{"compound": "HfO2", "space_group": "Pca21, orthorhombic", "system": "Cu at the Hf position, 1 in 8", "method": "PBEsol", "net magnetic moment of the simulation cell (spin only) [μB]": 1, "largest local spin magnetic moment μ_spin [μB]": 0.311}
{"compound": "4H-ZnS", "system": "neutral vacant Zn site (site 2 of 2), 32-atom cell", "method": "LDA", "remark": "doubtful: the moment doesn't fit the electron count, so bands are partly filled on this k-mesh", "net magnetic moment of the simulation cell (spin only) [μB]": 0.631, "largest local spin magnetic moment μ_spin [μB]": 0.117}
{"compound": "BaSe", "space_group": "I4/mmm, tetragonal", "system": "neutral vacant Ba site, under -0.75% of biaxial strain in the (001) plane, 32-atom cell", "method": "HSE03", "remark": "doubtful", "net magnetic moment of the simulation cell (spin only) [μB]": 2}
{"compound": "rutile-type SiO2", "system": "neutral F at an interstitial site, 24-atom cell", "method": "LDA", "net magnetic moment of the simulation cell (spin only) [μB]": 1, "largest local spin magnetic moment μ_spin [μB]": 0.371}
{"compound": "ordered BiSbSe0.5S0.5Te2", "system": "Pb at the Sb position (site 2 of 2) in a sheet, 1 in 4", "method": "LAK", "remark": "doubtful", "net magnetic moment of the simulation cell (spin only) [μB]": 0.333, "largest local spin magnetic moment μ_spin [μB]": 0.049}
{"compound": "Mg3ZnO4", "space_group": "Pm-3m", "system": "In substituting for Mg, 1 in 12", "method": "LDA", "remark": "doubtful", "net magnetic moment of the simulation cell (spin only) [μB]": 0.000, "largest local spin magnetic moment μ_spin [μB]": 0.000}
{"compound": "TiInAlMgN4", "space_group": "P3m1, trigonal", "system": "neutral vacant Mg site, 32-atom cell", "method": "PBEsol", "remark": "doubtful: the moment doesn't fit the electron count, so bands are partly filled on this k-mesh", "net magnetic moment of the simulation cell (spin only) [μB]": 1.416, "largest local spin magnetic moment μ_spin [μB]": 0.284}
{"compound": "Al2ScGaO6", "space_group": "R3, rhombohedral", "system": "Sn at the Sc position, 1 in 4", "method": "PBE", "net magnetic moment of the simulation cell (spin only) [μB]": 1, "largest local spin magnetic moment μ_spin [μB]": 0.698}
{"compound": "CoSO4", "space_group": "Cmcm", "system": "Cl substituting for O (1-fold site), 1 in 24", "method": "PBEsol", "net magnetic moment of the simulation cell (spin only) [μB]": 17, "largest local spin magnetic moment μ_spin [μB]": 2.580}
{"compound": "MgSc2O4", "space_group": "Fd-3m, cubic", "system": "neutral vacant Mg site, 28-atom cell", "method": "AM05", "net magnetic moment of the simulation cell (spin only) [μB]": 2, "largest local spin magnetic moment μ_spin [μB]": 0.360}
{"compound": "TiHfY2O7", "space_group": "Cm, monoclinic", "system": "neutral Li at an interstitial site, 33-atom cell", "method": "PBEsol", "net magnetic moment of the simulation cell (spin only) [μB]": 1, "largest local spin magnetic moment μ_spin [μB]": 0.584}
{"compound": "Ca2AsH", "space_group": "P4/mmm, tetragonal", "system": "neutral As self-interstitial, 32-atom cell", "method": "PBE", "remark": "doubtful: the moment doesn't fit the electron count, so bands are partly filled on this k-mesh", "net magnetic moment of the simulation cell (spin only) [μB]": 0.630, "largest local spin magnetic moment μ_spin [μB]": 0.101}
{"compound": "chalcopyrite AlAgS2", "space_group": "I-42d, tetragonal", "system": "Ge at the Al position, 1 in 8", "method": "PBE", "remark": "doubtful: the moment doesn't fit the electron count, so bands are partly filled on this k-mesh", "net magnetic moment of the simulation cell (spin only) [μB]": 0.776, "largest local spin magnetic moment μ_spin [μB]": 0.130}
{"compound": "TaScO4", "space_group": "I41md, tetragonal", "system": "neutral antisite Ta on the Sc sublattice, 36-atom cell", "method": "PBE", "remark": "doubtful: the moment doesn't fit the electron count, so bands are partly filled on this k-mesh", "net magnetic moment of the simulation cell (spin only) [μB]": 1.685, "largest local spin magnetic moment μ_spin [μB]": 0.380}
{"compound": "WMoS2Te2", "space_group": "P-6m2", "system": "neutral W vacancy, 24-atom cell", "method": "r2SCAN+rVV10", "remark": "doubtful: the moment doesn't fit the electron count, so bands are partly filled on this k-mesh", "net magnetic moment of the simulation cell (spin only) [μB]": 1.411, "largest local spin magnetic moment μ_spin [μB]": 0.153}
{"compound": "ilmenite TiNiO3", "space_group": "R-3, rhombohedral", "system": "Fe at the Ni position, 25% Fe", "method": "LDA+U", "remark": "not the ground state", "net magnetic moment of the simulation cell (spin only) [μB]": 10, "largest local spin magnetic moment μ_spin [μB]": 3.351}
{"compound": "Sc2InGaO6", "space_group": "R3", "system": "Cd substituting for Ga, 1 in 4", "method": "PBEsol", "net magnetic moment of the simulation cell (spin only) [μB]": 1, "largest local spin magnetic moment μ_spin [μB]": 0.108}
{"compound": "Li2CrO4", "space_group": "Cmcm", "system": "V substituting for Cr, 12.5% V", "method": "r2SCAN", "net magnetic moment of the simulation cell (spin only) [μB]": 1, "largest local spin magnetic moment μ_spin [μB]": 0.235}
{"compound": "galena (PbS)", "system": "Ga at the Pb position, 1 in 16", "method": "r2SCAN", "remark": "doubtful", "net magnetic moment of the simulation cell (spin only) [μB]": 0.407, "largest local spin magnetic moment μ_spin [μB]": 0.109}
{"compound": "ordered Ge0.5Si0.5O2", "space_group": "C2, monoclinic", "system": "P at the O position (site 2 of 5), 1 in 24", "method": "revTPSS", "net magnetic moment of the simulation cell (spin only) [μB]": 1, "largest local spin magnetic moment μ_spin [μB]": 0.387}
{"compound": "ordered Sn0.5Ge0.5O2", "space_group": "Cmmm, orthorhombic", "system": "neutral vacant Ge site, 24-atom cell", "method": "PBEsol+D3(BJ)", "net magnetic moment of the simulation cell (spin only) [μB]": 3.938, "largest local spin magnetic moment μ_spin [μB]": 0.472}
{"compound": "SrI2", "space_group": "Pnma, orthorhombic", "system": "neutral vacant I site (3-fold site), 24-atom cell", "method": "PBE", "net magnetic moment of the simulation cell (spin only) [μB]": 1, "largest local spin magnetic moment μ_spin [μB]": 0.032}
{"compound": "O3-ScNaO2", "system": "neutral vacant Sc site, 28-atom cell", "method": "PBE", "net magnetic moment of the simulation cell (spin only) [μB]": 3, "largest local spin magnetic moment μ_spin [μB]": 0.359}
{"compound": "delafossite ScCuO2", "space_group": "R-3m, rhombohedral", "system": "neutral vacant Cu site, 28-atom cell", "method": "PBE", "remark": "doubtful", "net magnetic moment of the simulation cell (spin only) [μB]": 0.001, "largest local spin magnetic moment μ_spin [μB]": 0.000}